* methylated amorphous SiO2 (a model of SiOCH), with 2.8 Si-CH3 and 1.4 OH per nm², carrying the product of O-H* + Ru(EtCp)(NC4H4) → O-Ru(EtCp)* + pyrrole, reaction Ru(EtCp)* + H2 → RuH(EtCp)* + H* (with that H on an atom that held the fragment), 1.45 nm² cell, gas at 10 Pa: transition-state theory on optB88-vdW//r2SCAN+rVV10 (remark: not checked against measurements; one patch of a glass that a learned potential made; the reference surface relaxed to a lower form; the slab may have a lower form) activation energy for reaction out of the adsorbed state from the Arrhenius equation at 250 °C 1.06 eV, log10 of the first-order rate constant for reaction of the adsorbed species, in s⁻¹, at 250 °C 2.8, log10 of the one-way (forward) rate per site in s⁻¹ at 250 °C, with no reverse reaction -3.8
* bare Ru(0001), Co(CO)3(NO) adsorbed on a full inhibitor layer of (dimethylamino)trimethylsilane (bound by SiMe3(NMe2) → SiC5H14N* + ½ H2; 1.9 per nm²), less one molecule per cell,, 1.57 nm² cell: transition-state theory on r2SCAN+rVV10 (remark: not checked against measurements; with estimated vibrations) Arrhenius E_a for molecular desorption at 250 °C 3.87 eV, log10(A_des / s⁻¹) for molecular desorption at 250 °C 19.6, 150 °C rate constant for desorption as the intact molecule, as log10(k/s⁻¹) -26.5, 250 °C rate constant for desorption as the intact molecule, as log10(k/s⁻¹) -17.6, 350 °C rate constant for desorption as the intact molecule, as log10(k/s⁻¹) -11.7
* bare W(110) surface, reaction WF6 → WF5* + F* at a full inhibitor layer of bis(dimethylamino)dimethylsilane (bound by SiMe2(NMe2)2 → SiC4H12N* + C2H6N*; 1.3 per nm²), 1.48 nm² cell, gas at 10 Pa: transition-state theory on rev-vdW-DF2//r2SCAN+rVV10 (remark: not checked against measurements; from a constrained structure, not a true saddle; other bonds change too; the inhibitors move aside, over an unknown barrier; the top may be a constrained point on the way into the layer; with estimated vibrations) log10(net TOF / s⁻¹) at 250 °C, without competing reactions -6.3, log10(net TOF / s⁻¹) at 400 °C, without competing reactions -4.8, log10(net TOF / s⁻¹) at 550 °C, without competing reactions -3.8
* pristine (100) surface of TiN, reaction Mo(CO)6 → Mo(CO)5* + CO* at a full inhibitor layer of 1-hexyne (bound by BuCCH → C6H9* + ½ H2; 5.6 per nm²), less one molecule per cell,, 1.78 nm² cell, gas at 10 Pa: transition-state theory on rev-vdW-DF2//r2SCAN+rVV10 (remark: not checked against measurements; from a constrained structure, not a true saddle; the product can fall back, so it assumes a further step that takes 1 s; with estimated vibrations) log10(net TOF / s⁻¹) at 150 °C, without competing reactions -19.8, log10(net TOF / s⁻¹) at 250 °C, without competing reactions -19.1, log10(net TOF / s⁻¹) at 350 °C, without competing reactions -18.5
* a-HfO2 (6.7 OH/nm²), reaction O-H* + Hf(NMe2)4 → O-Hf(NMe2)3* + HNMe2 (Hf(NMe2)4 = tetrakis(dimethylamido)hafnium) at a full inhibitor layer of benzotriazole (bound by benzotriazole + OH* → C6H4N3* + H2O; 4.2 per nm²), less one molecule per cell,, 1.19 nm² cell, gas at 10 Pa: transition-state theory on HSE06-D3(BJ)//r2SCAN+rVV10 (remark: not checked against measurements; a lower path may exist; a surface atom is drawn up, over an unknown barrier; an unconfirmed saddle; one patch of a glass that a learned potential made; with estimated vibrations) log10(net TOF / s⁻¹) at 150 °C, without competing reactions -26.7, log10(net TOF / s⁻¹) at 250 °C, without competing reactions -22.7, log10(net TOF / s⁻¹) at 350 °C, without competing reactions -19.9
* bare Cu(111), reaction Ru(EtCp)2 → Ru(EtCp)* + EtCp* (Ru(EtCp)2 = bis(ethylcyclopentadienyl)ruthenium) at a full inhibitor layer of butylsilane (bound by SiH3(nBu) → SiC4H11* + ½ H2; 6.1 per nm²), 1.48 nm² cell: rev-vdW-DF2//r2SCAN+rVV10 (remark: not checked against measurements; a surface atom is drawn up, over an unknown barrier; from a constrained structure, not a true saddle; its electronic state is in doubt) transition-state level, with the zero of energy at the separated reactants 4.87 eV, activation energy from the adsorbed state 5.31 eV
* bare Mo(110) surface, H2 adsorbed on a full inhibitor layer of 2,2,6,6-tetramethyl-3,5-heptanedione (enol) (bound by Hthd → C11H19O2* + ½ H2; 1.3 per nm²), 1.54 nm² cell: optB88-vdW//r2SCAN+rVV10 (remark: r2SCAN+rVV10 missed its lab check on layers' densities and losses; a bond of the adsorbed molecule is much longer than in the gas) E_ads of the molecule (negative = bound) -0.31 eV